Calculated properties

formula & space group & case & method & theoretical smallest direct gap [eV] \\
\hline
trigonal ZnHg2Be3S6 & P3m1 & -2.4% equibiaxial strain in (0001) & TASK & 0.662 \\